Calculated properties

According to r2SCAN on HSE06 geometries, an interstitial Ti atom in Si (charge 0, spin 1, about C3v symmetry, nucleus: Ti with 10 Si at 2.43 to 2.78 Å, part of the defect and with the most spin) (remark: the ground state is unsure) has a ∫(ρ↑ − ρ↓) dV over the atom's Voronoi cell of 1.086 electrons.
According to r2SCAN+rVV10, zinc blende GaN with Fe on 8.33% of the cation sites (stress-free, one quasi-random Ga44Fe4N48 cell) (remark: an electronic state is unsure) has an effective CN of Ga of 4.0, a d_mean(Ga), bond length of 1.944 Å, an effective CN of Fe of 4.0, a d_mean(Fe), bond length of 1.963 Å, an effective CN of N of 4.0 and a d_mean(N), bond length of 1.946 Å.
At the r²SCAN level, a W atom occupying a Ge lattice site in tetragonal GeO2 (spin-polarized, total moment 1 μB at charge state +1 and 2 μB at charge state 0) (remark: one charge would lose its carrier to a band; such energies were too low in their lab check) shows a vertical absorption energy for exciting an electron from the defect at charge 0 to the conduction band of 0.68 eV and a vertical luminescence energy for valence-band hole capture, initial defect charge 0 of 1.83 eV.
At the transition-state theory with Eckart tunneling on ωB97M-V//ωB97X-D3(BJ) level, the bimolecular gas-phase exchange ReF6 + TiCl4 → ReClF5 + TiCl3F (remark: not checked against measurements; strong spin-orbit coupling is left out) shows a log₁₀ reaction probability per collision (100 °C, high-pressure limit) of -13.1, a log₁₀ reaction probability per collision (200 °C, high-pressure limit) of -11.5, a log₁₀ reaction probability per collision (300 °C, high-pressure limit) of -10.5 and a log₁₀ reaction probability per collision (400 °C, high-pressure limit) of -9.7.
At the HSE06 level, interstitial oxygen near the interface between amorphous HfO2 and the underlying amorphous SiO2 (1.0 Å into the amorphous HfO2 layer from interface #2, charge-+2 geometry bonded to 2 Hf + 1 O, charge--2 geometry bonded to 2 Hf + 1 Si) (remark: one site in one model; the defect moves or rebonds away from this site; not converged with the cell's size; this method missed its lab check) shows a (0/-2) charge transition level above the a-HfO2 VBM of 2.26 eV, an E_CBM(a-HfO2) − ε(0/-2) of 3.29 eV, a (0/-2) charge transition level above the a-SiO2 VBM of 2.74 eV and an E_CBM(a-SiO2) − ε(0/-2) of 4.73 eV.
At the r2SCAN+rVV10 level, the etch step Br2(g) → Br (on a further Ge) + Br (on the site's own Ge), with the surface's Ge-Ge and Ge-Ge parted, and Ge-H formed (the first reaction of Br2 near the Ge-Ge chain bond of (*Ge)(*GeH)2GeH) on H-terminated Ge(110) (one H per surface Ge atom) (1.36 nm² slab model) (remark: its k-points omit Γ, so the gap may be too wide) shows an E_HOMO − E_vac of the slab before reaction of -4.97 eV and an energy of the lowest unoccupied state of the initial slab, referenced to vacuum of -2.84 eV.
At the r2SCAN on HSE06 geometries level, interstitial Pt in 4H-SiC in P63mc (4H polytype, charge +1, spin 1/2, about C1 symmetry, nucleus: Pt with 3 C at 1.93 to 2.18 Å and 4 Si at 2.14 to 2.53 Å, part of the defect, 1.93 Å from the atom with the most spin) (remark: transition-metal guests' couplings missed their lab check; the orbital term is left out, and may be large; in a test radical the isotropic part was over 25% off the all-electron value) shows an anisotropic ¹⁹⁵Pt hyperfine coupling constant b (A∥ = a + 2b) of -79.2 MHz.
According to TASK, a vacant Ga site near the interface of Al2O3 on a GaAs(001) substrate with Ga termination (0.8 Å from interface 1 toward the GaAs bulk, top cation-terminated (001) GaAs/Al2O3 boundary, bonds to 2 As + 2 O) (remark: one site in one model; one charge is only metastable; includes a wider rearrangement of the stack; not converged with the cell's size; the same calculation in HSE06 missed its lab check) has a +1/0 CTL relative to the GaAs VBM of -0.06 eV and a +1/-1 CTL relative to the GaAs VBM of -0.14 eV.
At the r2SCAN+rVV10 level, the etch step H(g) → H (on its neighbour C), with the surface's C-C parted (the first reaction of H• near the C-C back bond of (*C)2(*CF)CF) on diamond(100)-(2×1), with one F on each dimer atom (1.01 nm² cell) (remark: not checked against measurements) shows a pre-reaction adsorption energy, negative for a bound state of -0.04 eV and a ΔE from the separated reactants to the product of 0.45 eV.
At the PBEsol level, diffusion of Mn along the fcc Ir Σ5 (310)[001] symmetric tilt GB (remark: the same calculation in r2SCAN missed its lab check) shows an Em of the Mn interstitial/interstitialcy along [1-30] of 1.54 eV.
At the PBEsol ΔSCF on r2SCAN+rVV10 geometries level, a C atom (in C6H16HfN2; bonded to 3 H and C; one of 2 alike) of the adsorbed product of the step O-H* + O-Hf(NEtMe)3* → (O)2Hf(NEtMe)2* + HNEtMe (earlier: Hf(NEtMe)4 binds at O-H and loses NEtMe as HNEtMe) on hydroxylated monoclinic ZrO2(-111) surface (4.5 bridging OH/nm²) (θ = 0.75 nm⁻²) (remark: not checked against measurements; the product may have lower forms) shows a C 1s BE shift referenced to C attached to 3 H and one C in TEMAHf vapor of -0.56 eV.
According to HISS, a Sn–H defect pair (Sn_Zn–H_i) in ZnO (overall spin moment 0 μB when the defect charge is +3, 1 μB when it is +2, metastable arrangement when it is +3) (remark: one charge is never the lowest (negative U); the pair isn't bound at some charges; one vibration describes it poorly; such values missed their lab check) has a Huang–Rhys factor for lattice relaxation after the charge-state change +2 → +3, evaluated in charge state +3 of 47, an energy of the effective phonon mode at charge +3, 1D configuration coordinate for the +3/+2 transition of 49 meV and an energy of the effective phonon mode at charge +2, 1D configuration coordinate for the +3/+2 transition of 43 meV.
According to LAK on r2SCAN geometries, a Ga atom (bonded to 5 O; 2.60 Å from the defect) at interstitial H (charge +1; as a hydroxyl; nearest metals Ga at 2.3 Å, Ga at 2.4 Å, Ga at 2.6 Å, Ga at 3.3 Å and Ga at 3.3 Å) in amorphous GaZnO_x (Ga/Zn = 2/1) (remark: such values missed their lab check; a learned potential made the glass) has a ⁷¹Ga quadrupole coupling constant (C_Q) of 18.5 MHz.
At the HSE06 level, a Ga–N defect pair (Ga_Al–N_i) in AlN (charge q = +1, electron spin 1, symmetry ≈ Cs) (remark: such values missed their lab check; not corrected for spin contamination; values under 150 MHz may be the supercell's) shows a spin-spin dipolar zero-field splitting parameter D of 18750 MHz and a magnitude of the zero-field splitting parameter E (spin-spin contribution only) of 25 MHz.
At the RPBE level, Co substituting for Si at the (211) twin boundary in C11b WSi2 (areal solute density 1/0.85 nm⁻²) (remark: not checked against measurements) shows a Rice-Wang ΔW_sep per solute, most favorable free-surface site on either side of the fracture (< 0 embrittling) of 1.34 eV.
According to rev-vdW-DF2//r2SCAN+rVV10, the removal of one surface atom as H2O(g) on initially bare hexagonal La2O3(0001), after adsorbing 11.6 HF per nm² (1.20 nm² cell) (remark: not checked against measurements; a rebuilt layer, which a real surface needn't reach; an upper bound) has a lowest-energy removal cost among the sites examined, any ligands taken off the surface of 0.92 eV.
According to rev-vdW-DF2//r2SCAN+rVV10, the etch step *Ti + *NH2 + HCl(g) → *Ti-Cl + NH3(g) (HCl turning NH2 into NH3; once the site has reacted with 2 HCl) on bare TiN(100) (1.16 nm² cell) (remark: not checked against measurements; other bonds change too) has a reaction energy from the separated reactants to the separated products, at the best site found of -1.33 eV.
At the HSE06-D3(BJ)//r2SCAN+rVV10 level, the etch step (*N)2(*NH)SiF + HF(g) + H2O(g) → (*N)2SiF2···*NH2 + H2O(g) (HF adding across the Si-N back bond (to *NH), with H2O as the proton's relay) on a-Si3N4 slab carrying 4.3 F and 4.3 NH per nm² of surface (reactive Si (initial bond lengths to F, N, N, N of 1.59, 1.69, 1.80, 1.84 Å), 1.16 nm² supercell) (remark: not checked against measurements; its edge-sharing tetrahedra may be unusually reactive; one patch of a glass that a learned potential made; one site of one small amorphous model; other bonds change too; the surface is metastable, as it has a lower form) shows a ΔE_rxn with reactants and products at infinite separation of -2.69 eV.
According to r2SCAN-D4//ωB97X-D3(BJ), WBr5 + CH3CH2OH → W(CH3CH2O)Br4 + HBr (gas-phase protonolysis) (remark: the same calculation in ωB97M-V missed its lab check on activation energies; strong spin-orbit coupling is left out) has an enthalpic barrier at 298 K from infinitely separated reactants along the doublet reaction path of -20.0 kJ/mol.
At the ωB97M-V//ωB97X-D3(BJ) level, the gas-phase dissociative electron attachment e⁻ + Ni(CO)2(NCMe) → Ni(CO)2⁻ + MeCN (NCMe: acetonitrile) (remark: not checked against measurements; the double hybrid and the other functionals disagree) shows a thermochemical threshold Eth(0 K) of 0.49 eV.
According to rev-vdW-DF2, adsorbed Si3H8 on the Si-terminated tetragonal-phase MoSi2(112) slab with a preadsorbed PF3 coverage of 4.0 nm⁻² (lateral cell area: 1.24 nm²) (remark: this method missed its lab check on clean surfaces; the surface itself rearranges; the layer rearranges into a lower form than its reference; an adsorbed state may be short-lived; the layer has a lower arrangement that the search missed; the search may have missed a lower arrangement of the layer) has a ΔE_ads (negative for stable adsorption) of -0.53 eV and an adsorption energy difference from the bare surface (positive if weaker) of 0.02 eV.
According to binary-encounter-Bethe (BEB) theory on G0W0 levels//ωB97X-D3(BJ), gaseous InCl3(PMe3) (name: trichloro(trimethylphosphine)indium) (remark: this method missed its lab check) has a peak total electron-impact ionisation cross-section of 27.2 Å².
According to HSE06 + one-dimensional multiphonon theory, a W–vacancy defect pair (W_In–V_Ga) in InGaZnO4 in P2/m (cation-ordered structure, In site coordinated by 6 O, average distance 2.19 Å, total magnetic moment 1 μB for q = +1 and 0 μB for q = 0, metastable configuration for q = +1) (remark: the same atoms are lower as another defect; the carrier changes its orbital on the way; from an extrapolated curve; near or past the s-wave limit, so it only shows fast capture; such values missed their lab check badly, and real capture can be far faster) has a σp (direct multiphonon, 300 K, q = 0) of 4.4e-14 cm², a σp (direct multiphonon, 150 K, q = 0) of 7e-14 cm², a σp (direct multiphonon, 450 K, q = 0) of 3.2e-14 cm², a hole capture coefficient Cp at room temperature by direct multiphonon capture, initial charge state 0 of 3.6e-07 cm³/s and a thermal activation energy of σp near 300 K, hole capture by the defect in charge state 0 of -0.02 eV.
According to PBEsol on r2SCAN+rVV10 geometries, a perovskite cell of 8 PbTiO3 units with 4 of its titanium atoms replaced by zirconium (unstressed Cc phase, one quasi-random configuration, a ≤ b ≤ c in the pseudocubic frame) (remark: not checked against measurements) has a mean Zr Born charge Z* parallel to a of 6.02 e, an avg. Zr Born effective charge (BEC, bb component) of 6.00 e, an average Born effective charge of Zr along the c axis of 6.00 e, a mean O Born charge Z* parallel to a of -3.19 e, an avg. O Born effective charge (BEC, bb component) of -3.09 e and an average Born effective charge of O along the c axis of -3.09 e.
At the harmonic transition-state theory on RPBE//rev-vdW-DF2 level, the reaction Al(CH3)2(Cp)* → Al(CH3)2* + (Cp)* on Al-terminated Ni2Al3(10-11) (remark: an adsorbate's ring lies on the surface, and has nearly left its metal) shows a log10 k_fwd (s⁻¹) at 200 °C of 13.0, a log10 k_fwd (s⁻¹) at 300 °C of 13.1 and a log10 k_fwd (s⁻¹) at 400 °C of 13.1.
According to r2SCAN+rVV10, the ligand transfer O* + MoF6 → O-MoF5* + F*, which hands F to a top Al atom (originally bonded to 3 O) on bare amorphous Al2O3 (1.11 nm² cell) (remark: not checked against measurements; a ligand has nearly transferred in the adsorbed state; one patch of a glass that a learned potential made) has a pre-reaction adsorption energy, negative for a bound state of -2.63 eV.
At the r²SCAN level, an O atom (bonded to 1 In and 2 Ga; 2.88 Å from the defect) at an O vacancy holding one H (charge -1; as H on metal; the missing O was bonded to 1 In, 1 Ga and 2 Zn; nearest metals Ga at 2.0 Å, Zn at 2.1 Å, Zn at 2.1 Å, In at 2.5 Å and Ga at 3.3 Å) in amorphous 3:1:2 indium-gallium-zinc oxide (remark: such values missed their lab check; a learned potential made the glass; it may ionize in a larger cell; metals trap two of the electrons, and in HSE06 such forms are almost never as stable as charge +1) shows an oxygen-17 quadrupolar coupling C_Q of 6.10 MHz and a ηQ of 0.50.
At the r²SCAN level, an O atom (neighbours Ga at 1.82 Å (which has 4 O), Zn at 1.87 Å (3 O), Zn at 1.90 Å (4 O); 2.38 Å from the defect) at an O vacancy holding two H (charge 0; as two H on metals; the missing O was bonded to 1 Ga and 3 Zn; nearest metals Zn at 1.7 Å, Zn at 2.0 Å, Ga at 2.3 Å, Zn at 2.9 Å and Ga at 3.2 Å) in amorphous 1:3:2 indium-gallium-zinc oxide (remark: such values missed their lab check; a learned potential made the glass) shows an oxygen-17 quadrupolar coupling C_Q of 5.24 MHz and a ηQ of 0.52.
At the ωB97M-V/SMD//B3LYP-D4 level, the aqueous cleavage of the Sn-O bond of SnF3-OSn(OH)3 (a cluster model of SnO2) by acid hydrolysis with H3O⁺ (3 further explicit waters, etchant at 1 mol/L, hydrolysis) (remark: this method missed its lab check; the change with temperature is unreliable; the metal has fewer neighbors than in many solids, so may react far more easily than its film; the metal may hold too few waters; ωB97M-V's barriers on metals are below measured ones; forms with a further bridge, which can be much lower, were left out) shows a maximum Gibbs energy rise from the reactants or any minimum to a later transition state at 80 °C of 65.9 kJ/mol, a log10 of the per-bond transition state theory rate in s⁻¹ at 80 °C in 1 M etchant of 3.1, a maximum Gibbs energy rise from the reactants or any minimum to a later transition state at 160 °C of 66.8 kJ/mol and a log10 of the per-bond transition state theory rate in s⁻¹ at 160 °C in 1 M etchant of 4.9.
According to PBEsol, Mn solute occupying a host-atom site in the Σ5 (310)/[001] symmetric tilt GB of fcc Cu (boundary area 0.20 nm² per manganese atom, laterally clamped tension normal to the boundary at 0 K, bicrystal with 40 sites, least width 3.6 Å, boundary spacing 12 Å, clean bicrystal length as gauge length, tension counted positive) has a tensile stress at 18% strain of 19.9 GPa, a tensile stress at 19.5% strain of 20.2 GPa and a tensile stress at 20.25% strain of 20.3 GPa.
According to binary-encounter-Bethe (BEB) theory on G0W0 levels//ωB97X-D3(BJ), gaseous AlF(OH) (name: fluoro(hydroxo)aluminium) (remark: this method missed its lab check) has a peak total electron-impact ionisation cross-section of 5.93 Å².
At the HSE06 ΔSCF level, a Hf atom (bonded to 7 O at 1.99 to 2.61 Å and 1 F at 2.17 Å; bonded to the added F; 0.7 Å into the orthorhombic Hf0.5Zr0.5O2 from the interface) at an O vacancy with added F (charge +1; 0.7 Å into the orthorhombic Hf0.5Zr0.5O2 from the interface) in a stack of amorphous SiO2 with an orthorhombic Hf0.5Zr0.5O2(100) overlayer (remark: atoms' shifts narrowly missed their lab check; one small model of the interface; the alloy is an ordered stand-in; the frozen core made Hf's shifts 21% too large in test molecules) shows a Hf 4f core-level shift (CLS) referenced to the same atom in the defect-free cell of 0.78 eV.